According to B3LYP-D4/C-PCM with no outer waters, aqueous [Ti(H3SiO4)(OH)5]²⁻ (octahedral, singlet, ligand bound by 1 O, protonated at O ×3; ligand, in any protonation state: silicate) has a d(Ti–O_ligand) of 1.979 Å, a shortest Ti–O(hydroxide) distance of 1.932 Å and a max. titanium–hydroxide bond length r(Ti–OH) of 2.016 Å.